DFT results

We ran LAK on La on Hf's site in a stack of amorphous HfO2 between TiN(001) electrodes (8.5 Å from the electrode's outer plane at interface 2, in the amorphous HfO2, at a site bonded to 6 O, 8.6×10¹³ per cm²) (remark: one site in one model) and found that its charge state at the electrode's Fermi level is -1 e, its number of Bader electrons that the electrode gains from the defect is -0.43 and its Bader charge of the La atom is 2.20 e. We ran r2SCAN on an O vacancy in a stack of monoclinic ZrO2(010) between TiN(001) electrodes (9.8 Å from the electrode's outer plane at interface 1, in the monoclinic ZrO2, at a site bonded to 3 Zr, 9.2×10¹³ per cm²) (remark: one site in one model) and found that its charge state at the electrode's Fermi level is 0.00 e, its number of Bader electrons that the electrode gains from the defect is 0.00 and its shortest distance across the vacancy, Zr-Zr is 3.33 Å. When V_O in an Mo(110)/m-HfO2(010)/Mo(110) stack (in monoclinic HfO2, 7.1 Å from the outermost electrode layer at interface 2, site with 3 Hf nearest neighbours, areal density 9.4×10¹³ cm⁻²) is calculated with r2SCAN (remark: one site in one model), the charge state at the electrode's Fermi level is 0.00 e, the number of Bader electrons that the electrode gains from the defect is 0.01 and the shortest distance across the vacancy, Hf-Hf is 3.30 Å. When substitutional Al_Hf in a W(110)/m-HfO2(010)/W(110) stack with 5.6 excess O atoms per nm² (in monoclinic HfO2, 10.6 Å from the outermost electrode layer at interface 2, site with 7 O nearest neighbours, areal density 9.4×10¹³ cm⁻²) is calculated with LAK (remark: one site in one model), the charge state at the electrode's Fermi level is -1 e, the number of Bader electrons that the electrode gains from the defect is -0.40 and the Bader charge of the Al atom is 2.60 e.